Calculated properties

Compound & Symmetry & Theory & Result \\
\hline
NaLiAg$_{2}$In$_{4}$S$_{8}$ & C2 & PBEsol & energy of mixing from LiAgIn2S4 and NaAgIn2S4 in the I-4 structure 5.298 meV/atom \\
In$_{4}$AsSb$_{3}$ & P$\bar{4}$3m & r2SCAN & formation energy -0.26 eV/atom \\